r2SCAN run on MnAg₂BaO₆ (#2) finished: cell volume per atom = 14.5 A^3/atom
r2SCAN+rVV10 run on RuTiS₃ (#163) finished: cell volume per atom = 16.4 A^3/atom